DFT results

| crystal | space group | case | theory | remark | isotropic hyperfine interaction with the ²⁹Si nucleus [MHz] | ²⁹Si dipolar hyperfine coupling T (A∥ = a_iso + 2T) [MHz] |
|---|---|---|---|---|---|---|
| 4H-CSi | P6_3mc | (Mg(Si) + Si(C)) complex, 4H polytype, charge -1, spin 1/2, on the quasi-cubic site of C and the quasi-cubic site of Si, about C3v symmetry, nucleus: Si with 4 C at 1.90 to 1.91 Å, 3.26 Å from the atom with the most spin | hybrid DFT (HSE06) | the isotropic part lacks core polarization | -24.7 | -0.25 |
| Si | - | (Zn(Si) + Ni(i)) complex, charge 0, spin 1, about C3v symmetry, nucleus: Si with 3 Si at 2.34 to 2.36 Å, 1 Ni at 2.49 Å and 1 Zn at 2.51 Å, 2.49 Å from the atom with the most spin, mean of 3 alike | PBEsol on HSE06 geometries | the ground state is unsure; the isotropic part lacks core polarization | -31.2 | -9.03 |